crystal & space group & system & method & workfunction [eV] \\
\hline
(11-20)-oriented Hf2Zr2C3N surface & R-3m & film thickness 8.2 Å & DFT (LDA) & 3.32 \\